compound, symmetry, case, functional, remark, "lowest resonant phonon-scattering frequency (sharp or broad, from the scattering phase shifts) [THz]"
zincite (ZnO), -, "zinc monovacancy (V_Zn), in the q = -2 charge state", HSE06 (partly with r2SCAN force constants) + T-matrix, "not checked against measurements; the defect's scattering is probably a little low; a charged defect's resonance can depend on the cell's size; a lower structure may have been missed; this charge state may not be the stable one; rough, as an atom is too loosely held to be harmonic", 1.7
ZnInGaO4, R3m, "vacancy on O's site, ordered model, (1 Ga + 3 Zn)-coordinated O site, charge +2", HSE06 (partly with r2SCAN force constants) + T-matrix, "not checked against measurements; the defect's scattering is probably a little low; a charged defect's resonance can depend on the cell's size; the real, disordered material conducts heat much less well; a lower structure may have been missed; this charge state may not be the stable one", 2.4
wurtzite BeO, P63mc, "Cr on Be's site, charge -1, 5 unpaired electrons", PBEsol (partly with r2SCAN force constants) + T-matrix, not checked against measurements; the defect's scattering is probably a little low; a charged defect's resonance can depend on the cell's size; leaves out scattering by the defect's spin or reorientation, 3.9
AlSb, "F-43m, #216", "antimony monovacancy (V_Sb), in the q = +3 charge state", PBEsol (partly with r2SCAN force constants) + T-matrix, not checked against measurements; the defect's scattering is probably a little low; a charged defect's resonance can depend on the cell's size; a lower structure may have been missed; this charge state may not be the stable one, 3.3